DFT results

MgOsP2 [R3m, rhombohedral] was studied in SevenNet-l3i5 (machine-learned potential), where its energy of formation equals -0.09 eV/atom.
Within GGA-PBE, Sc2InGaO6 [P-3m1] (+3% uniaxial strain along [11-20], other dimensions held) is found to have a mean electron mass of 0.28 m_e.
Within r2SCAN meta-GGA, moganite (silicon(IV) oxide) (uniaxial [001] strain of -1%) is found to have a longest distance from Si to its first shell of neighbours of 1.622 Å and a mean transverse strain of 0.029 %.
LaAg2 [Imma, orthorhombic] (+3% biaxial strain in (010), no Poisson relaxation) was studied in GGA-PBEsol, where its mean distance to the nearest neighbour equals 2.984 Å, its shortest distance from La to its first shell of neighbours equals 3.274 Å and its longest distance from La to its first shell of neighbours equals 3.620 Å.
A sheet of BiInSeTe2 was studied in MACE-MPA-0 (machine-learned potential), where its energy of formation equals -0.32 eV/atom.
Within r²SCAN+rVV10, W2MoReS8 [P-6m2, hexagonal] is found to have a density of states within about 0.4 eV of the Fermi level of 0.291 states/eV per atom.
Within HSE06@PBE, InBN2 [P-4m2, tetragonal] is found to have a calculated band gap of 1.80 eV.
Within GGA-PBEsol, TiS2 (titanium disulphide) [I-42d, tetragonal] (external pressure of 0.5 GPa) is found to have a lattice constant a of 5.313 Å, a lattice constant c of 9.957 Å, a density of 2.646 g/cm³, a mean distance to the nearest neighbour of 2.257 Å, a shortest distance from Ti to its first shell of neighbours of 2.257 Å and a longest distance from Ti to its first shell of neighbours of 2.257 Å. As measured, TiS2 (P-3m1) at ambient pressure has a density of 3.22 g/cm³ (approximate).
Within SCAN, A15 Mo3Ge is found to have a density of states within about 0.2 eV of the Fermi level of 0.483 states/eV per atom.
Within PET-OMAD-S (machine-learned potential), Al2AsP [F-43m, cubic] is found to have a Vickers hardness (empirical estimate) of 5.849 GPa, a longitudinal speed of sound in a polycrystal of 6.442 km/s, a transverse speed of sound in a polycrystal of 3.554 km/s and an elastic Debye temperature of 423.1 K.
Within RPBE+D3, Sr3SbCl3 [Pm-3m, cubic] is found to have a mean electron mass of 0.42 m_e.
TiSn3S8 [R-3m, rhombohedral] was studied in PW91 (remark: without LO-TO splitting), where its top optical phonon equals 316 cm-1.